Compound & Symmetry & Case & Functional & Result \\
\hline
rhombohedral Y2SiTe4 & R-3m, no. 166 & - & r2SCAN+D4 & atomic volume 32.4 Å³/atom \\
tetragonal Ca2Ru2Al2B & P4/mmm, no. 123 & - & DFT (r2SCAN) & density ρ 4.17 g cm⁻³; E_hull (compound itself excluded from the hull) 23 meV/atom; cohesive energy (E_coh) 4.78 eV atom⁻¹; D(E_F) 0.42 per eV per atom \\
rhombohedral Rh2Ir7HgSn8Bi2 & R-3m, no. 166 & - & DFT (r2SCAN) & net spin moment 0.00 μ_B/atom \\
triclinic Na3GaO2(O2) & P-1, no. 2 & - & DFT (r2SCAN) & E_hull (compound itself excluded from the hull) 110 meV/atom \\
triclinic CsTa8Te12 & P-1, no. 2 & - & r2SCAN+rVV10 & ΔE_f -0.47 eV atom⁻¹ \\
V3WRe5Al & P4mm & (001) surface & DFT (r2SCAN) & E_surf 2.76 J/m^2 \\
tetragonal FePd2 & I4/mmm, no. 139 & - & DFT (r2SCAN) & largest local moment 3.35 μ_B; μ_0M_s 1.07 T; spin polarization ratio at the Fermi energy (absolute value) 59 %; min(E_non-FM) − E_FM 28 meV per magnetic atom \\
Cs2CuVTe4 & Fddd & - & r2SCAN+rVV10 & density ρ 4.96 g cm⁻³; E_hull (compound itself excluded from the hull) 9 meV/atom; cohesive energy (E_coh) 3.34 eV atom⁻¹ \\